Calculations on a (11-20)-oriented surface of CdInAlO4 (No. 160) (6.6 Å film) with MACE-MPA-0 (machine-learned potential) yield a surface energy γ of 0.78 J/m^2.
Calculations on a (100)-oriented surface of tetragonal GeO2 (11.1 Å film) with rigid-ion Morse (force field) yield a surface energy γ of 2.10 J/m^2.
With LDA, we obtain for the (111) surface of cubic Ag2O (Pn-3m) (11.1 Å film) (remark: doubtful: it includes the strain energy of another functional's geometry) a surface energy γ of 0.76 J/m^2.
With GGA-PBEsol, we obtain for a (100)-oriented surface of SiO2 (No. 33) (10.3 Å film) (remark: doubtful: it includes the strain energy of another functional's geometry) a surface energy γ of 2.01 J/m^2. In the lab, SiO2 (amorphous) shows a mean surface energy of 0.259 J/m² (296 K, surface enthalpy, dried precipitated silica gel, heat of solution calorimetry).
With GGA-PBEsol, we obtain for a (10-10)-oriented surface of MgTe (No. 186) (7.9 Å film) a surface energy γ of 0.36 J/m^2.
With r²SCAN, we obtain for a (001)-oriented surface of fcc Zr (6.7 Å film) a surface energy γ of 1.51 J/m^2. In the lab, Zr (α (hcp), P63/mmc) shows a mean surface energy of 1.9 J/m².
With r²SCAN, we obtain for a (010)-oriented surface of Ti2BC (No. 11) (9.1 Å film) a surface energy γ of 3.55 J/m^2.
With GGA-PBE, we obtain for the (11-20) surface of ZnHfSb2 (R3m) (4.5 Å film) a surface energy γ of 0.22 J/m^2.
Calculations on the (11-20) surface of NiAs-type ZrTe (P63/mmc) (3.7 Å film) with GGA-PBE yield a surface energy γ of 0.73 J/m^2.
Calculations on the (0001) surface of In (P63/mmc) (5.5 Å film) with r2SCAN+rVV10 yield a surface energy γ of 0.51 J/m^2. In the lab, In (I4/mmm) shows a mean surface energy of 0.6 J/m².
With LDA, we obtain for a (100)-oriented surface of orthorhombic ZnGeN2 (8.2 Å film) (remark: doubtful: it includes the strain energy of another functional's geometry) a surface energy γ of 2.05 J/m^2.
Calculations on a (0001)-oriented surface of hexagonal ZnTiO3 (4.6 Å film) with GGA-PBEsol yield a surface energy γ of 0.69 J/m^2.
With GGA-PBEsol, we obtain for a (001)-oriented surface of WGeSi (No. 63) (4.6 Å film) a surface energy γ of 2.12 J/m^2.
Calculations on a (11-20)-oriented surface of AlTaCSi (No. 160) (9.1 Å film) with AM05 (remark: doubtful: it includes the strain energy of another functional's geometry) yield a surface energy γ of 2.21 J/m^2.
Calculations on a (11-20)-oriented surface of ordered Ga0.5Al0.5BN2 (No. 156) (5.8 Å film) with LDA yield a surface energy γ of 0.84 J/m^2.
With PBE+D3, we obtain for a (110)-oriented surface of rocksalt ZnO (No. 225) (10.7 Å film) (remark: doubtful: it includes the strain energy of another functional's geometry) a surface energy γ of 1.81 J/m^2.
With rSCAN, we obtain for a (101)-oriented surface of tetragonal HfO2 (11.7 Å film) (remark: doubtful: it includes the strain energy of another functional's geometry) a surface energy γ of 1.32 J/m^2.
With GGA-PBE, we obtain for a (010)-oriented surface of CaC2-II (6.1 Å film) (remark: doubtful: it includes the strain energy of another functional's geometry) a surface energy γ of 0.88 J/m^2.
With WC, we obtain for a (11-20)-oriented surface of rhombohedral Bi (6.9 Å film) a surface energy γ of 0.52 J/m^2. Experiment gives Bi (phase not stated) a mean surface energy of 0.521 J/m² (512 K, in vacuum or argon).
With GGA-PBEsol, we obtain for a (11-20)-oriented surface of ordered Ta0.25Nb0.75N (No. 187) (7.4 Å film) a surface energy γ of 2.92 J/m^2.
Calculations on a (111)-oriented surface of SrBi3 (No. 221) (8.6 Å film) with revPBE+D3(BJ) (remark: doubtful: it includes the strain energy of another functional's geometry) yield a surface energy γ of 0.77 J/m^2.
With GGA-PBEsol, we obtain for the (010) surface of FeNiB2 (Amm2) (7.1 Å film) a surface energy γ of 3.34 J/m^2.
Calculations on a (100)-oriented surface of Mn2InB2 (No. 65) (4.3 Å film) with GGA-PBEsol (remark: doubtful) yield a surface energy γ of 2.96 J/m^2.
Calculations on a (110)-oriented surface of rocksalt SrTe (7.0 Å film) with PW91 (remark: doubtful: it includes the strain energy of another functional's geometry) yield a surface energy γ of 0.61 J/m^2.